Simulation summary

GGA-PBEsol run on polar orthorhombic (Pca21) ZrO2 with Ti on 6.25% of the cation sites, (111) film at -2% biaxial strain, one quasi-random Zr30Ti2O64 cell, uniform polarization reversal with the polar and spacer layers swapping roles (remark: the same calculation in r2SCAN+rVV10 missed its lab check; real films switch at far lower fields) finished: intrinsic coercive field for forward switching, from the steepest slope of the energy path = 8.3 MV/cm, theoretical intrinsic coercivity from the steepest slope of the polarization-reversal path, backward = 8.3 MV/cm
r2SCAN+rVV10 run on AlN (wurtzite), Er content 33.3% of cation sites, stress-free, one quasi-random Al32Er16N48 cell, uniform polarization reversal through the layered hexagonal structure (remark: this method missed its lab check; real films switch at far lower fields) finished: intrinsic coercive field for forward switching, from the steepest slope of the energy path = 23.0 MV/cm, theoretical intrinsic coercivity from the steepest slope of the polarization-reversal path, backward = 24.1 MV/cm
r²SCAN run on strontium-doped ZrO2 in the polar Pca2_1 phase, Sr on 3.12% of cation sites with compensating V_O on 1.56% of O sites, (001) film at -3% biaxial strain, one quasi-random Zr31SrO63 cell, uniform polarization reversal with the polar and spacer layers swapping roles (remark: the same calculation in r2SCAN+rVV10 missed its lab check; real films switch at far lower fields) finished: intrinsic coercive field for forward switching, from the steepest slope of the energy path = 9.8 MV/cm, theoretical intrinsic coercivity from the steepest slope of the polarization-reversal path, backward = 7.5 MV/cm
LDA run on polar orthorhombic (Pca21) Hf0.5Zr0.5O2 with Ce on 6.25% of the cation sites, (001) film at +2% biaxial strain, one quasi-random Hf15Zr15Ce2O64 cell, uniform polarization reversal with oxygen crossing the cation planes, through Pbcm (remark: the same calculation in r2SCAN+rVV10 missed its lab check; real films switch at far lower fields) finished: intrinsic coercive field for forward switching, from the steepest slope of the energy path = 14.6 MV/cm, theoretical intrinsic coercivity from the steepest slope of the polarization-reversal path, backward = 14.7 MV/cm
GGA-PBEsol run on ZrO2 in the polar orthorhombic Pca2₁ phase with Y on 6.25% of the cation sublattice, layered by filling adjacent cation planes ⊥ b in turn, and charge-compensating vacancies on 1.56% of O sites, stress-free, Zr30Y2O63 cell, uniform polarization reversal with oxygen crossing the cation planes, through Pbcm (remark: the same calculation in r2SCAN+rVV10 missed its lab check; real films switch at far lower fields) finished: intrinsic coercive field for forward switching, from the steepest slope of the energy path = 15.5 MV/cm, theoretical intrinsic coercivity from the steepest slope of the polarization-reversal path, backward = 15.4 MV/cm
GGA-PBEsol run on ZnO (wurtzite), Mg content 50% of cation sites, (0001) film at -2% biaxial strain, one quasi-random Zn24Mg24O48 cell, uniform polarization reversal through the layered hexagonal structure (remark: the same calculation in r2SCAN+rVV10 missed its lab check; real films switch at far lower fields) finished: intrinsic coercive field for forward switching, from the steepest slope of the energy path = 31.2 MV/cm, theoretical intrinsic coercivity from the steepest slope of the polarization-reversal path, backward = 31.3 MV/cm
r2SCAN+rVV10 run on GaN (wurtzite), Sc content 8.33% of cation sites, (0001) film at -2% biaxial strain, one quasi-random Ga44Sc4N48 cell, uniform polarization reversal through the layered hexagonal structure (remark: this method missed its lab check; real films switch at far lower fields) finished: intrinsic coercive field for forward switching, from the steepest slope of the energy path = 49.3 MV/cm, theoretical intrinsic coercivity from the steepest slope of the polarization-reversal path, backward = 48.8 MV/cm
LDA run on scandium-doped ZrO2 in the polar Pca2_1 phase, Sc on 6.25% of cation sites with compensating V_O on 1.56% of O sites, (111) film at +2% biaxial strain, one quasi-random Zr30Sc2O63 cell, uniform polarization reversal with oxygen crossing the cation planes, through Pbcm (remark: the same calculation in r2SCAN+rVV10 missed its lab check; real films switch at far lower fields) finished: intrinsic coercive field for forward switching, from the steepest slope of the energy path = 16.9 MV/cm, theoretical intrinsic coercivity from the steepest slope of the polarization-reversal path, backward = 17.2 MV/cm